r2SCAN+rVV10 gives hexagonal Cs3NbCl8 in No. 186 a ΔEf of -1.97 eV/atom.
r2SCAN+rVV10 gives monoclinic V5Te8 in No. 12 a ΔEf of -0.56 eV/atom.
HSE06 gives CuMn2Ti3(PO4)6 in P1 a ΔEf of -2.47 eV/atom.
r²SCAN gives cubic Gd3TlC in No. 221 a ΔEf of -0.50 eV/atom.
r2SCAN+rVV10 gives Au2SnSeS2 in Cmc21 a ΔEf of -0.19 eV/atom.
r²SCAN gives orthorhombic CaLa2H8 in No. 71 a ΔEf of -0.69 eV/atom.
r²SCAN gives cubic LaPd3S4 in No. 223 a ΔEf of -1.12 eV/atom.
HSE06 gives In2SbP in I-42d a ΔEf of -0.26 eV/atom.
r²SCAN gives beta-Cs2SO4 a ΔEf of -2.04 eV/atom. Experiment gives it a formation enthalpy of -1420 kJ/mol, or -2.1025 eV/atom (II, 298 K).
r²SCAN predicts that hexagonal BN in No. 194 has a ΔEf of -1.38 eV/atom. As measured, it has a formation enthalpy of -254 kJ/mol (hexagonal (graphite-like)).
r²SCAN gives orthorhombic Ti3PbC in No. 63 a ΔEf of -0.58 eV/atom.
r2SCANh predicts that Ca4Ge3O10 in Cmce has a ΔEf of -2.50 eV/atom.